Simulation summary

Q: What does PBEsol give for Na2MgHgF6 (space group R3) (+1% [1-100] uniaxial strain, lateral dimensions fixed)?
A: The energy relative to the unstrained cell is 0.396 meV/atom and the uniaxial stress, positive in tension is 0.941 GPa.

Q: What does PBEsol give for Al4N3P (space group Cm) (+2.25% shear strain between [010] and [100])?
A: The energy relative to the unstrained cell is 1.646 meV/atom and the shear stress is 1.859 GPa.

Task: estimate the r2SCAN+D3(BJ) result for TiSn3S3Se5 (space group P3m1) (uniaxially strained by -0.8% along [1-100]) (remark: doubtful).
Answer: energy relative to the unstrained cell 0.554 meV/atom and uniaxial stress, positive in tension -0.921 GPa

Q: What does LDA give for PtSBr2 (space group P21/m) (biaxially strained by -2% in the (100) plane)?
A: The energy relative to the unstrained cell is 3.570 meV/atom and the mean in-plane stress, positive in tension is -1.298 GPa.

Task: estimate the MACE-MPA-0 (machine-learned potential) result for palladium (space group Fm-3m) (uniaxially strained by -1.6% along [111]).
Answer: energy relative to the unstrained cell 2.415 meV/atom and uniaxial stress, positive in tension -3.123 GPa

Task: estimate the CHGNet 0.3.0 (machine-learned potential) result for fluorite-type cobalt disilicide (uniaxially strained by -1% along [111]).
Answer: energy relative to the unstrained cell 0.368 meV/atom and uniaxial stress, positive in tension -0.688 GPa

Q: What does r²SCAN give for orthorhombic lanthanum lutetium oxide (uniaxially strained by +2% along [100])?
A: The energy relative to the unstrained cell is 3.584 meV/atom and the uniaxial stress, positive in tension is 3.950 GPa.

Task: estimate the BLYP result for calcium indate (space group Cmcm) (biaxially strained by +1% in the (100) plane).
Answer: energy relative to the unstrained cell 2.297 meV/atom and mean in-plane stress, positive in tension 2.638 GPa

Q: What does r²SCAN give for MgZn2O3 (space group I-4m2) (biaxially strained by +1% in the (001) plane)?
A: The energy relative to the unstrained cell is 0.664 meV/atom and the mean in-plane stress, positive in tension is 1.008 GPa.

Q: What does non-SCC DFTB (tight binding) give for SiC (space group P3m1) (-3% uniaxial strain along [11-20])?
A: The energy relative to the unstrained cell is 14.31 meV/atom and the uniaxial stress, positive in tension is -14.92 GPa.

Q: What does HSE06 give for beta-tin (space group I41/amd) (uniaxially strained by -2.4% along [100]) (remark: doubtful)?
A: The energy relative to the unstrained cell is 3.588 meV/atom.

Q: What does GFN1-xTB (tight binding) give for beta-gallium oxide (space group C2/m) (biaxially strained by +1.5% in the (010) plane)?
A: The energy relative to the unstrained cell is 3.721 meV/atom and the mean in-plane stress, positive in tension is 3.465 GPa.